Computed values

amorphous InGaZnO4, O atom (bonded to 3 In; 2.27 Å from the defect) at interstitial H (charge +1; as a hydroxyl; nearest metals In at 2.4 Å, In at 2.6 Å, Ga at 2.9 Å, In at 3.0 Å and Ga at 3.1 Å) by DFT (r2SCAN) (remark: such values missed their lab check; a learned potential made the glass) -> ¹⁷O quadrupolar coupling constant C_Q 4.48 MHz, η (EFG) 0.30
amorphous indium-gallium oxide (1:5 In:Ga), O atom (bonded to 1 In and 2 Ga at 1.87 to 2.11 Å) (the lower in coupling of 2 such), non-defective cell, melt-quench realization 1 by LAK on r2SCAN geometries (remark: such values missed their lab check; a learned potential made the glass) -> ¹⁷O quadrupolar coupling constant C_Q 4.03 MHz
amorphous In-Ga-Zn-O (In:Ga:Zn = 5:1:3), O atom (bonded to 2 In and 2 Zn; 3.12 Å from the defect) at an O vacancy holding one H (charge +1; as H on metal; the missing O was bonded to 1 Ga and 2 Zn; nearest metals Ga at 1.8 Å, Zn at 2.0 Å, Zn at 2.3 Å, Zn at 2.9 Å and Zn at 3.2 Å) by HSE06 on r2SCAN geometries (remark: such values missed their lab check; a learned potential made the glass) -> ¹⁷O quadrupolar coupling constant C_Q -2.87 MHz
amorphous In-Ga-Zn-O (In:Ga:Zn = 1:2:1), O atom (bonded to 3 In and 1 Ga; 3.75 Å from the defect) at interstitial H (charge -1; as a hydroxyl; nearest metals Zn at 2.5 Å, Zn at 2.5 Å, Zn at 2.5 Å, Ga at 3.2 Å and Ga at 3.2 Å) by LAK on r2SCAN geometries (remark: such values missed their lab check; a learned potential made the glass; metals trap two of the electrons, and in HSE06 such forms are almost never as stable as charge +1; includes a lasting rearrangement of the glass) -> ¹⁷O quadrupolar coupling constant C_Q -3.15 MHz
amorphous In-Ga-Zn-O (In:Ga:Zn = 10:1:1), O atom (bonded to 4 In; 3.41 Å from the defect) at interstitial H (charge -1; as a hydroxyl; nearest metals Zn at 2.5 Å, In at 2.6 Å, In at 2.6 Å, In at 3.0 Å and In at 3.3 Å) by LAK on r2SCAN geometries (remark: such values missed their lab check; a learned potential made the glass; it may ionize in a larger cell; metals trap two of the electrons, and in HSE06 such forms are almost never as stable as charge +1) -> ¹⁷O quadrupolar coupling constant C_Q -1.92 MHz
amorphous In-Ga-Zn-O (In:Ga:Zn = 4:2:3), O atom (bonded to 2 In and 1 Zn; 2.99 Å from the defect) at an O vacancy holding one H (charge -1; as H on metal; the missing O was bonded to 1 In, 1 Ga and 2 Zn; nearest metals In at 1.4 Å, In at 2.1 Å, In at 2.1 Å, Zn at 3.0 Å and Ga at 3.4 Å) by LAK on r2SCAN geometries (remark: such values missed their lab check; a learned potential made the glass; metals trap two of the electrons, and in HSE06 such forms are almost never as stable as charge +1) -> ¹⁷O quadrupolar coupling constant C_Q 5.83 MHz
amorphous In-Ga-Zn oxide (In:Ga:Zn = 1:3:2), O atom (bonded to 2 Ga and 1 Zn at 1.84 to 1.95 Å), defect-free, quenched sample 1 by r2SCAN with semicore states (remark: such values missed their lab check; a learned potential made the glass) -> ¹⁷O quadrupolar coupling constant C_Q -2.71 MHz
amorphous In-Zn oxide (In:Zn = 2:1), O atom (bonded to 2 In and 1 Zn; 3.78 Å from the defect) at an O vacancy (charge 0; the missing O was bonded to 3 In; nearest metals In at 1.6 Å, In at 2.0 Å, In at 2.3 Å, In at 3.6 Å and In at 3.6 Å) by LAK on r2SCAN geometries (remark: such values missed their lab check; a learned potential made the glass; it may ionize in a larger cell) -> ¹⁷O quadrupolar coupling constant C_Q 4.61 MHz
amorphous indium-zinc oxide (1:1 In:Zn), O atom (bonded to 2 In and 2 Zn; 3.16 Å from the defect) at an O vacancy (charge +2; the missing O was bonded to 2 In and 1 Zn; nearest metals In at 2.1 Å, Zn at 2.2 Å, In at 2.3 Å, Zn at 2.9 Å and In at 2.9 Å) by LAK on r2SCAN geometries (remark: such values missed their lab check; a learned potential made the glass) -> ¹⁷O quadrupolar coupling constant C_Q -2.86 MHz
amorphous gallium-zinc oxide (1:2 Ga:Zn), O atom (bonded to 1 Ga and 3 Zn; 3.45 Å from the defect) at interstitial H (charge -1; as a hydroxyl; nearest metals Zn at 2.5 Å, Zn at 2.7 Å, Zn at 2.8 Å, Ga at 2.9 Å and Ga at 3.0 Å) by HSE06 on r2SCAN geometries (remark: such values missed their lab check; a learned potential made the glass; it may ionize in a larger cell; metals trap two of the electrons, and in HSE06 such forms are almost never as stable as charge +1) -> ¹⁷O quadrupolar coupling constant C_Q -2.57 MHz
amorphous gallium-zinc oxide (1:1 Ga:Zn), O atom (bonded to 2 Ga and 2 Zn at 1.85 to 2.09 Å), non-defective cell, melt-quench realization 1 by LAK on r2SCAN geometries (remark: such values missed their lab check; a learned potential made the glass) -> ¹⁷O quadrupolar coupling constant C_Q 3.09 MHz
amorphous In-Ga-Zn oxide (In:Ga:Zn = 1:1:4), O atom (bonded to 1 In and 3 Zn; 3.02 Å from the defect) at an O vacancy (charge 0; the missing O was bonded to 2 In and 2 Zn; nearest metals In at 1.8 Å, In at 2.2 Å, Zn at 2.4 Å, Zn at 3.0 Å and Zn at 3.4 Å) by DFT (r2SCAN) (remark: such values missed their lab check; a learned potential made the glass; it may ionize in a larger cell) -> ¹⁷O quadrupolar coupling constant C_Q 2.44 MHz, η (EFG) 0.34
amorphous In-Ga-Zn-O (In:Ga:Zn = 2:1:1), O atom (bonded to 1 In, 1 Ga and 2 Zn; 2.90 Å from the defect) at interstitial H (charge -1; as H on metal; nearest metals Zn at 1.7 Å, In at 1.9 Å, In at 2.6 Å, Zn at 2.7 Å and In at 3.0 Å) by DFT (r2SCAN) (remark: such values missed their lab check; a learned potential made the glass; usually not the lowest form at this charge) -> ¹⁷O quadrupolar coupling constant C_Q 3.88 MHz, η (EFG) 0.15
amorphous In-Ga-Zn-O (In:Ga:Zn = 2:1:2), O atom (bonded to 4 In; 2.47 Å from the defect) at an O vacancy (charge +2; the missing O was bonded to 3 In; nearest metals In at 2.5 Å, In at 2.5 Å, In at 2.5 Å, In at 3.3 Å and Zn at 3.4 Å) by LAK on r2SCAN geometries (remark: such values missed their lab check; a learned potential made the glass; includes a lasting rearrangement of the glass) -> ¹⁷O quadrupolar coupling constant C_Q 2.59 MHz
amorphous indium-zinc oxide (1:3 In:Zn), O atom (bonded to 1 In and 3 Zn; 2.65 Å from the defect) at interstitial H (charge +1; as a hydroxyl; nearest metals Zn at 2.3 Å, Zn at 2.3 Å, Zn at 2.5 Å, Zn at 2.5 Å and In at 2.6 Å) by HSE06 on r2SCAN geometries (remark: such values missed their lab check; a learned potential made the glass) -> ¹⁷O quadrupolar coupling constant C_Q 3.18 MHz
amorphous In-Ga-Zn oxide (In:Ga:Zn = 1:3:6), O atom (bonded to 4 Zn; 3.98 Å from the defect) at interstitial H (charge -1; as a hydroxyl; nearest metals Ga at 2.4 Å, Zn at 2.5 Å, Zn at 2.6 Å, Zn at 2.7 Å and Ga at 2.9 Å) by HSE06 on r2SCAN geometries (remark: such values missed their lab check; a learned potential made the glass; metals trap two of the electrons, and in HSE06 such forms are almost never as stable as charge +1; includes a lasting rearrangement of the glass; the sign means little, as η is near 1) -> ¹⁷O quadrupolar coupling constant C_Q -1.62 MHz
amorphous-phase Ga2O3, O atom (bonded to 3 Ga at 1.81 to 2.23 Å), non-defective cell, melt-quench realization 3 by HSE06 on r2SCAN geometries (remark: such values missed their lab check; a learned potential made the glass) -> ¹⁷O quadrupolar coupling constant C_Q 4.34 MHz
amorphous In-Ga-Zn oxide (In:Ga:Zn = 4:1:1), O atom (bonded to 4 In; 3.38 Å from the defect) at an O vacancy (charge +2; the missing O was bonded to 3 In and 1 Ga; nearest metals In at 2.2 Å, In at 2.4 Å, Ga at 2.6 Å, In at 2.8 Å and In at 3.8 Å) by HSE06 on r2SCAN geometries (remark: such values missed their lab check; a learned potential made the glass) -> ¹⁷O quadrupolar coupling constant C_Q -2.62 MHz
amorphous In-Ga-Zn-O (In:Ga:Zn = 5:1:6), O atom (bonded to 1 In and 3 Zn; 3.69 Å from the defect) at an O vacancy (charge +2; the missing O was bonded to 4 In; nearest metals In at 1.8 Å, In at 2.2 Å, In at 2.2 Å, In at 2.8 Å and In at 3.6 Å) by HSE06 on r2SCAN geometries (remark: such values missed their lab check; a learned potential made the glass; includes a lasting rearrangement of the glass; the sign means little, as η is near 1) -> ¹⁷O quadrupolar coupling constant C_Q 2.04 MHz
amorphous In-Ga-Zn-O (In:Ga:Zn = 1:1:2), O atom (bonded to 1 In, 1 Ga and 1 Zn; 3.18 Å from the defect) at an O vacancy (charge 0; the missing O was bonded to 1 In, 1 Ga and 2 Zn; nearest metals Zn at 1.8 Å, Ga at 2.1 Å, In at 2.5 Å, Zn at 2.6 Å and Zn at 2.9 Å) by DFT (r2SCAN) (remark: such values missed their lab check; a learned potential made the glass) -> ¹⁷O quadrupolar coupling constant C_Q 4.43 MHz, η (EFG) 0.42
amorphous indium-zinc oxide (1:2 In:Zn), O atom (bonded to 1 In and 3 Zn at 1.89 to 2.17 Å), non-defective cell, melt-quench realization 2 by DFT (r2SCAN) (remark: such values missed their lab check; a learned potential made the glass) -> ¹⁷O quadrupolar coupling constant C_Q -3.65 MHz, η (EFG) 0.52
amorphous In-Ga-Zn-O (In:Ga:Zn = 3:1:1), O atom (bonded to 4 In at 2.07 to 2.33 Å), non-defective cell, melt-quench realization 1 by LAK on r2SCAN geometries (remark: such values missed their lab check; a learned potential made the glass) -> ¹⁷O quadrupolar coupling constant C_Q -1.66 MHz
amorphous indium-zinc oxide (5:1 In:Zn), O atom (bonded to 2 In and 2 Zn; 2.97 Å from the defect) at interstitial H (charge -1; as H on metal; nearest metals Zn at 1.6 Å, In at 1.9 Å, In at 2.9 Å, Zn at 3.1 Å and In at 3.5 Å) by LAK on r2SCAN geometries (remark: such values missed their lab check; a learned potential made the glass; usually not the lowest form at this charge; the sign means little, as η is near 1) -> ¹⁷O quadrupolar coupling constant C_Q 1.76 MHz
amorphous indium-gallium oxide (1:2 In:Ga), O atom (bonded to 1 In and 2 Ga; to 2 In and 2 Ga without the defect; 1.80 Å from the defect) at an O vacancy (charge +2; the missing O was bonded to 1 In and 2 Ga; nearest metals Ga at 2.1 Å, In at 2.1 Å, Ga at 2.2 Å, Ga at 2.6 Å and Ga at 3.4 Å) by DFT (r2SCAN) (remark: such values missed their lab check; a learned potential made the glass; includes a lasting rearrangement of the glass) -> ¹⁷O quadrupolar coupling constant C_Q 4.52 MHz, η (EFG) 0.15